Computed values

SevenNet-l3i5 (machine-learned potential) run on Pb2TiSnO6 (No. 123) finished: formation enthalpy = -1.8 eV/atom
DFT-r2SCAN run on AgIn4 (No. 187) (remark: doubtful: it includes the strain energy of another functional's geometry) finished: formation enthalpy = 0.0 eV/atom
DFT-PBE run on cubic CoGe (remark: doubtful: it includes the strain energy of another functional's geometry) finished: formation enthalpy = -0.1 eV/atom
DFT (LDA) run on NiAuSn8 (No. 21) finished: formation enthalpy = -0.1 eV/atom
DFT (LDA) run on Ta2CP (No. 194) finished: formation enthalpy = -0.9 eV/atom
WC run on AgTlSe2 (No. 122) (remark: doubtful: it includes the strain energy of another functional's geometry) finished: formation enthalpy = -0.2 eV/atom
DFT-r2SCAN run on HgZnSTe (No. 156) finished: formation enthalpy = -0.4 eV/atom
DFT (LDA) run on Cu4SnP10 (No. 160) finished: formation enthalpy = -0.1 eV/atom
PET-MAD-S 1.6 (machine-learned potential) run on Pb4SnS5 (No. 139) finished: formation enthalpy = -0.6 eV/atom
DFT-PBEsol run on BaAlPO3F2 (No. 190) finished: formation enthalpy = -2.5 eV/atom
RPBE run on zinc-blende ZnS (F-43m) (remark: doubtful: it includes the strain energy of another functional's geometry) finished: formation enthalpy = -0.8 eV/atom [expt.: formation enthalpy = -203 kJ/mol (β)]
SevenNet-0 (machine-learned potential) run on HfZrW2Nb2 (No. 44) finished: formation enthalpy = -0.1 eV/atom
DFT-r2SCAN run on TaNb5C6 (No. 187) finished: formation enthalpy = -0.3 eV/atom
WC run on Co3NiSi4 (No. 146) (remark: doubtful: it includes the strain energy of another functional's geometry) finished: formation enthalpy = -0.6 eV/atom
DFT-PBE run on CaZn2S2Te (Imm2) finished: formation enthalpy = -0.9 eV/atom
SevenNet-0 (machine-learned potential) run on Au2Se3 (No. 43) (remark: doubtful: it relaxed to a cell whose proportions differ from the given one's by over 8%) finished: formation enthalpy = 0.0 eV/atom